Computed values

r²SCAN+rVV10 predicts that ordered W$_{0.25}$Mo$_{0.75}$Se$_2$ [P$\bar{6}$m2, No. 187] has a bulk modulus B of 50 GPa.
hybrid DFT (HSE06) gives ZnMg$_2$S$_3$ [Cc, No. 9] a calculated E$_{gap}$ of 4.10 eV.
r²SCAN+rVV10 gives RbAlP2Se7 [C2] a conduction-band effective mass 17° off the bc-plane normal of 0.30 mₑ, an electron effective mass along b of 0.96 mₑ and an effective electron mass at 17° to the c direction of 3.5 mₑ.
DFT (r2SCAN) gives Al$_4$Ag$_2$Y$_3$ [C2/m, No. 12] an optical reflectivity R at 450 nm of 43 %, an optical reflectivity R at 550 nm of 47 %, an optical reflectivity R at 633 nm of 53 % and an optical reflectivity R at 650 nm of 54 %.
DFT (r2SCAN) gives GaScGe [Cmcm, No. 63] a spectral extent of optical hyperbolicity of 0.00 eV and an interband ε$_2$ averaged over 800–2500 nm of 42.
DFT (r2SCAN) gives Ti2MoNi [P4/mmm] an ε′(633 nm) of 2.0 and an optical dielectric constant (imaginary part, 633 nm) of 35.
DFT (r2SCAN) predicts that Al$_3$Pt$_{12}$W [P4/mmm, No. 123] has a bulk modulus of 251 GPa.
DFT (r2SCAN) predicts that W3CoB4 [Pmm2] has an Im ε$_{inter}$ at ħω = 0.5 eV of 47, an Im ε$_{inter}$ at ħω = 0.75 eV of 49, an Im ε$_{inter}$ at ħω = 1 eV of 54, an Im ε$_{inter}$ at ħω = 1.25 eV of 46, an Im ε$_{inter}$ at ħω = 1.5 eV of 32 and an Im ε$_{inter}$ at ħω = 2 eV of 22.